Calculated properties

compound, system, method, remark, result
Ru(0001) surface with a 1/4 ML p(2×2) oxygen adlayer in hcp hollow sites, "C atom (bonded to 2 H and 2 C; 1.5 Å above the adsorbate-free surface's top heavy atom) of intact adsorbed butanal, adsorbate coverage of 0.99 per nm²", r2SCAN+rVV10, -, minimum bond distance r_min(C–H) 1.09 angstrom; max. C-H bond distance 1.14 angstrom; length of the C–C bond 1.52 angstrom
amorphous Al2O3 surface at a coverage of 7.2 OH per nm², "C atom (in C2H6Al; bonded to 3 H and Al; one of 2 alike) of reacted AlMe3 (split into C2H6Al (on O) and CH3 (on Al)), adsorbate coverage of 0.90 per nm²", r2SCAN+rVV10, "one small patch, and a learned potential made the glass; the surface is metastable, as it has a lower form; other products may be lower", minimum bond distance r_min(C–H) 1.09 angstrom; max. C-H bond distance 1.10 angstrom; carbon–aluminum bond length 1.96 angstrom; z coordinate relative to the highest non-hydrogen atom of the slab without adsorbate 1.7 angstrom
bare (111)-oriented iridium surface, "C atom (in C8H13Pt; bonded to 3 H and C) of the adsorbed product of the step Pt(MeCp)Me3 → Pt(MeCp)Me2* + Me*, adsorbate coverage of 0.98 per nm²", r2SCAN+rVV10, the product may have lower forms, minimum bond distance r_min(C–H) 1.09 angstrom; max. C-H bond distance 1.11 angstrom; length of the C–C bond 1.47 angstrom; z coordinate relative to the highest non-hydrogen atom of the slab without adsorbate 3.3 angstrom
"hydroxylated monoclinic HfO2(-111), with 2.3 terminal OH and 2.3 bridging OH per nm²", "C atom (in CH3O; bonded to 3 H and O) of reacted SiMe3(OMe) (split into C3H9Si (on O) and CH3O (on Hf)), coverage 0.76 per nm²", r2SCAN+rVV10, other products may be lower, minimum bond distance r_min(C–H) 1.09 angstrom; max. C-H bond distance 1.10 angstrom; carbon–oxygen bond length 1.41 angstrom; z coordinate relative to the highest non-hydrogen atom of the slab without adsorbate 1.0 angstrom